DFT results

rev-vdW-DF2 predicts that the surface reaction CCHCHCHCH(C)O(ads) + O(ads) → CCHCCHCH(C)O(ads) + OH(ads) on Ru(10-15) (remark: this method missed its lab check; a much lower path may exist) has a transition-state energy relative to the separately adsorbed reactants of 2.02 eV.
r2SCAN predicts that an O atom (neighbours Ga at 1.83 Å (which has 4 O), In at 2.10 Å (3 O), In at 2.23 Å (6 O); 4.22 Å from the defect) at an O vacancy holding one H (charge 0; as H on metal; the missing O was bonded to 2 In and 1 Zn; nearest metals Zn at 1.9 Å, In at 2.2 Å, In at 2.2 Å, In at 3.2 Å and Zn at 3.2 Å) in low-density amorphous InGaZnO4 (5.53 g/cm³) (remark: not checked against measurements; a learned potential made the glass; it may ionize in a larger cell; this form is never the stable one in HSE06) has an A_iso(¹⁷O) of -79.0 MHz, a ¹⁷O hyperfine coupling Axx (smallest-magnitude principal value) of -68.0 MHz, an intermediate-magnitude principal value of the ¹⁷O hyperfine tensor of -68.0 MHz and a principal ¹⁷O HFCC (largest in magnitude) of -102 MHz.
HSE06//r²SCAN+rVV10 gives the reaction H(surface) + 1/2 Br2(g) → Br(surface) + 1/2 H2(g) on Si(110), H-capped at every top Si atom, with Br in place of 2.4 H per nm² (1.25 nm^2 surface supercell) (remark: r2SCAN+rVV10 missed its lab check on metals) a mean ΔE_rxn from zero up to this coverage of -1.19 eV.
r2SCAN predicts that fluorine substituting for oxygen in amorphous indium gallium zinc oxide (In:Ga:Zn = 4:2:3) (charge -1, as a fluoride ion, with two electrons trapped near it, with F bonded to In at 2.10 Å, Ga at 2.33 Å, Zn at 2.44 Å) (remark: a learned potential made the glass; in a larger cell the conduction band may take its electrons) has a wavenumber of the highest harmonic normal mode of the defect in a frozen host of 374 cm⁻¹ and a Bader charge of that F of -0.82 e.
r²SCAN on r²SCAN+rVV10 geometries predicts that an O atom (bonded to C, and to 2 Mo of the surface; one of 2 alike) of intact adsorbed tricarbonyl(2,3-dimethylbutadiene)ruthenium on clean Mo(110) (areal coverage of 0.89 per square nanometer) (remark: at best metastable, as a reacted form is lower) has an initial-state Bader charge of O (no core hole) of -1.17 e, a Q_Bader of O (final state, incl. core-hole charge) of -0.77 e and a change in adsorbate Bader electron population from the ground state to the core-hole state (overestimates electron transfer) of 0.80.
PBE0-D3(BJ)/SMD//B3LYP-D4 gives the aqueous reaction with reactants SiF(OSiH3)3 and H2O and products SiH3(OH) and SiF(OH)(OSiH3)2 (1 M undissociated species in pure water, implicit solvent only) (remark: checked against only a few measurements) a Gibbs free energy of reaction at 25 °C of 6.0 kJ/mol.
ωB97X-D3(BJ) gives gaseous SeH(SiH3) (name: hydrido(silyl)selenium) a Hirshfeld charge on Se of -0.12 e, a Hirshfeld atomic charge of the terminal H on the Se centre of 0.05 e and a silyl group charge (Hirshfeld) of 0.06 e.
r²SCAN+rVV10 gives the reaction [C7H17NO2Si]H* + Hf(NMe2)4 → [C7H17NO2Si]Hf(NMe2)3* + HNMe2 (Hf(NMe2)4 = tetrakis(dimethylamido)hafnium) at a full inhibitor layer of (3-aminopropyl)triethoxysilane (bound by APTES + H* → SiC7H18NO2* + C2H6O; 1.4 per nm²) on amorphous SiO2 with 4.1 OH per nm² (1.45 nm² cell) (remark: not checked against measurements; one patch of a glass that a learned potential made; the slab has a lower form) a ΔEr for forming the adsorbed products from the non-interacting reactants of -1.06 eV and a reaction energy between isolated reactants and isolated products of -0.24 eV.
HSE06 gives Cr_Ga in GaN (q = +1, spin state 2S = 2) (remark: from a small supercell, whose images affect the defect strongly) an on-site force constant of Cr along the softest direction of 22.7 eV/Å², an on-site force constant of Cr along the intermediate principal axis of 24.8 eV/Å² and a maximum principal value of the onsite force-constant tensor Φii of the chromium atom of 24.8 eV/Å².
RPBE predicts that the (-2 2 7)/(-5 5 3) asymmetric tilt grain boundary with a 45.0° misorientation about [110] in fcc Cu (remark: not checked against measurements; a lower structure may exist; may depend on the cell's size) has a γGB of 0.62 J/m^2.
PBEsol on rescaled r²SCAN geometries predicts that an additional O atom in a-MoN (single-cell value, strongest binding site, Mo neighbor distances 2.07/2.07/2.15/2.22 Å, w/o ZPE) (remark: not checked against measurements; a learned potential made the glass) has a solution energy per atom at the most stable site relative to triplet O2 gas of -2.72 eV.
ωB97M-V//ωB97X-D3(BJ) predicts that the gas-phase dissociation Ti(SiH3)4⁺ (rearranged) → Ti(SiH3)3⁺ (rearranged) + SiH3 (remark: not checked against measurements; unsure, as CCSD(T) disagrees) has a 0 K dissociation energy of 2.10 eV.
HSE06 gives IrGe (space group No. 62) (r²SCAN geometry, b < a < c setting) a resistivity–mean free path product for transport along a, constant-λ approximation of 20.2 ×10⁻¹⁶ Ω m², a ρ₀λ product along b (constant mean free path approximation) of 7.82 ×10⁻¹⁶ Ω m², a resistivity–mean free path product for transport along c, constant-λ approximation of 12.0 ×10⁻¹⁶ Ω m² and a resistivity-mean free path product ρλ in the constant-λ approximation (from the orientationally averaged conductivity) of 11.5 ×10⁻¹⁶ Ω m².
r²SCAN ΔSCF on HSE06 geometries gives a Ge atom (bonded to 2 Si at 2.43 to 2.45 Å and 1 Ge at 2.50 Å; 1.8 Å from the defect's centre; 5.9 Å into the Si0.75Ge0.25 from the interface) at a Si vacancy (charge -2; 4.8 Å into the Si0.75Ge0.25 from the interface) in a stack of SiO2-capped Si0.75Ge0.25(001) pseudomorphically strained to silicon (remark: atoms' shifts narrowly missed their lab check; one small model of the interface; the alloy is an ordered stand-in) a defect-induced shift in the Ge 2p binding energy of the same atom of -1.20 eV.
ωB97M-V/SMD//B3LYP-D4 predicts that the first transition state in the aqueous cleavage of the Si-Ge bond of Si(GeH3)(OH)2-GeH3 (a cluster model of SiGe) by HO2⁻ (keeping its O-O bond) (3 further explicit waters, etchant at 1 mol/L, associative path; at this point: Si-O forms) has a WBI of the Si–Ge bond to the leaving group of 0.85, an IAO charge on the central Si atom of 1.19 e, an IAO-derived partial atomic charge on the Ge being displaced of 0.10 e and a bond order (Wiberg) of the nascent Si–O bond of 0.18.
ωB97M-V//ωB97X-D3(BJ) gives the gas-phase dissociation PhNO2⁺ → Ph⁺ + NO2 (parent molecule: nitrobenzene) (remark: not checked against measurements) a 0 K dissociation energy of 1.47 eV.
PBE0-D3(BJ) predicts that gaseous AsH2(NHtBu) has a smallest As-H interatomic distance, central atom to ligand of 1.520 Å, a longest center-to-ligand As-H distance of 1.534 Å, an As-N bond length (central atom to ligand) of 1.843 Å, an intrinsic atomic orbital charge on the central As of 0.37 e and a q(As) of the central atom from Bader analysis of 1.05 e.
rev-vdW-DF2 on r²SCAN+rVV10 geometries gives one triplet O2 molecule in amorphous SiOCN with 11 at.% H (Si40O40N18C10H14 model) (at the bottleneck of one cell, ring of 7 Si, 2 N and 5 O atoms, centered 1.73 Å from the nearest atom of the unperturbed glass, shortest contact O–O 2.37 Å) (remark: not checked against measurements; the glass is a bond-switching model; the search can miss sites where the gas takes an electron or reacts) a permeation barrier (highest point on the lowest-barrier path through the glass, relative to the free gas) of 1.73 eV and an energy barrier for diffusion along the easiest path through the glass (highest point minus lowest-energy site) of 2.00 eV.
r²SCAN + a Boltzmann size-effect model predicts that B2 MgAu (monocrystalline with (001) top facet, current flow along [100], zero surface specularity) (remark: not checked against measurements; its bulk resistivity comes from a calculation that missed its lab check) has a ρ(295 K) of a square wire, w = h = 5 nm of 19.5 μΩ-cm, a ρ(295 K) of a square wire, w = h = 10 nm of 12.9 μΩ-cm and a ρ(295 K) of a square wire, w = h = 20 nm of 9.40 μΩ-cm.
r2SCAN gives Ru-site Cl in the Σ5 (310)/[001] symmetric tilt GB of RuAl with the CsCl structure (areal solute density 3.55 atoms/nm²) a minimum Cl–Ru separation of 2.48 Å, a minimum Cl–Al separation of 2.50 Å, a shortest Cl-Cl contact of 2.98 Å, a net atomic charge of the Cl solute from Bader analysis of -0.80 e and an extra boundary-normal displacement of the grains compared with the clean boundary (positive = expansion) of 0.23 Å.
r²SCAN+SOC gives Mg2Ni3Si Laves phase (remark: not checked against measurements) a resistivity–mean free path product for transport along a, constant-λ approximation of 28.2 ×10⁻¹⁶ Ω m², a resistivity–mean free path product for transport along c, constant-λ approximation of 9.08 ×10⁻¹⁶ Ω m² and a ρλ averaged over directions at constant λ of 16.6 ×10⁻¹⁶ Ω m².
transition-state theory on HSE06-D3(BJ)//r²SCAN+rVV10 predicts that the reaction O-H* + MoO2Cl2 → O-MoO2Cl* + HCl at a full inhibitor layer of (dimethylamino)trimethylsilane (bound by SiMe3(NMe2) + H* → SiC3H9* + C2H7N; 3.9 per nm²), less one molecule per cell, on amorphous Ta2O5 surface with an OH density of 4.7 nm⁻² (in-plane cell area 1.27 nm², pressure of the gas 10 Pa) (remark: not checked against measurements; one patch of a glass that a learned potential made; the slab has a lower form; with estimated vibrations) has an Arrhenius activation energy for reaction from the adsorbed state (400 °C) of 0.79 eV, a decadic logarithm of the rate coefficient in s⁻¹ for reaction out of the adsorbed state at 400 °C of 7.3, a common logarithm of the rate coefficient for the reverse process (per second) at 400 °C of 8.7 and a log10 of the reaction probability at 400 °C of -3.5.
scalar-relativistic LDA predicts that the Al–V pair (neutral atoms, isolated) (most stable electronic state found, E = 0 for the dissociated atoms) (remark: not checked against measurements) has a V(r = 1 Å) of 64.44 eV, a V(r = 1.1 Å) of 39.91 eV, a V(r = 1.2 Å) of 25.04 eV, a V(r = 1.3 Å) of 15.97 eV, a V(r = 1.4 Å) of 10.09 eV and a V(r = 1.5 Å) of 6.278 eV.
HSE06-D3(BJ)//r²SCAN+rVV10 gives the reaction SiHCl(g) → SiHCl* (addition to dangling bonds; the Si atom bridges the two sites) at two neighbouring atoms of a step's edge (bare C and bare C) on otherwise H-terminated 4H-SiC(0001) with bilayer steps (periodic surface cell, 2.62 nm²) (remark: not checked against measurements; one of the step's bonds has already formed) a binding energy before reaction (negative if bound) of -3.62 eV.
r2SCAN gives an H atom (of a hydroxyl; nearest O at 0.986 and 1.89 Å; its O has Ga at 1.98 Å (which has 5 O), In at 2.32 Å (5 O), In at 2.34 Å (5 O)) at interstitial H (charge +1; as a hydroxyl; nearest metals Ga at 2.4 Å, In at 2.7 Å, In at 2.8 Å, Ga at 2.9 Å and Zn at 3.0 Å) in amorphous oxide with a metal composition of In:Ga:Zn = 2:1:1 (remark: such values missed their lab check, which had only other elements; a learned potential made the glass) a ²H quadrupole coupling constant C_Q of 0.233 MHz and an EFG asymmetry parameter η of 0.07.
r²SCAN+rVV10 with HSE06 band edges predicts that Ga on Mo's site in 2H-MoS2 (space group P63/mmc) (remark: this method missed its lab check on levels) has a zero-phonon line (ZPL) for electron capture at q = 0 of 1.00 eV, a Franck–Condon shift for electron capture at charge 0 of 0.05 eV and a luminescence band width at room temperature for capture of an electron by the defect with charge 0 of 0.12 eV.
PBEsol predicts that the band of the bend of CH bonded to two C and Hf (mixed with the C-C stretch of CH bonded to two C and Hf; the 2nd highest in wavenumber of 5 such; 2 modes per cell) at the reacting site after the step N-H* + HfCp(NMe2)3 → N-Hf(C5H5)(NMe2)2* + HNMe2 on β-Si3N4(0001) surface terminated with 6.0 NH2 and 6.0 NH per nm² (supercell cross-section 1.5 nm²) (remark: such values missed their lab check in r2SCAN+rVV10; the product may have lower forms) has an intensity-weighted ⟨ν̃_harm⟩ of 1041 cm⁻¹.
B3LYP-D4/C-PCM predicts that the second transition state in the aqueous oxidation of the Ge-Si bond of GeH(SiH3)(OH)-SiH3 (a cluster model of SiGe) by HO2⁻ (3 further explicit waters, etchant at 1 mol/L, multistep oxidation; at this point: Ge-O forms, Ge-Si breaks and O-O breaks) has an interatomic distance r(Ge-Si) for the bond to the departing group of 2.788 Å, a modulus of the imaginary frequency ωi of 402 cm⁻¹, a length of the forming Ge–O bond of 2.584 Å and a forming bond–leaving group bond angle of 37 deg.
B2GP-PLYP-D3(BJ)//ωB97X-D3(BJ) predicts that the gas-phase dissociative ionization e⁻ + MoMe2 → MoMe + CH3⁺ + 2 e⁻ (remark: not checked against measurements) has a 0 K thermochemical threshold energy of 12.10 eV.
LC-ωPBE-D3(BJ)/SMD//B3LYP-D4 predicts that the aqueous cleavage of the Ge-Si bond of GeH2(OH)-SiH3 (a cluster model of SiGe) by F⁻ (3 further explicit waters, etchant at 1 mol/L, associative path) (remark: this method missed its lab check; no saddle was found, so a constrained structure stands in for it) has a Gibbs free energy of the first transition state (Ge-F bond formation) relative to the separated reactants at 25 °C of 67.8 kJ/mol and a relative free energy of TS2 at 25 °C (Ge-Si cleavage, separated reactants taken as zero) of 155.1 kJ/mol.
HSE06 predicts that V_O defect in the interface region of a-ZrO2 on a-Al2O3 (5.4 Å from interface 1 in a-ZrO2, coordinated by 3 Zr) (remark: one site in one model) has an integrated spin density in charge state +1 of 1 μB, a minimum zirconium–zirconium separation across the vacancy in the +1 charge state of 3.46 Å and a highest Hirshfeld atomic spin density, on Zr, q = +1 of 0.33 μB.
PBE0-D3(BJ)//ωB97X-D3(BJ) predicts that the gas-phase dissociative electron attachment e⁻ + GeCl2(NMe2)2 → GeCl(NMe2)2 + Cl⁻ (remark: not checked against measurements) has a 0 K thermochemical threshold energy of 0.47 eV.